[rSCAN] beta-Si3N4 (P63/m), at 4 GPa, started as P63/m (remark: doubtful: it includes the strain energy of another functional's geometry): enthalpy relative to the I-43d phase = -79.16 meV atom⁻¹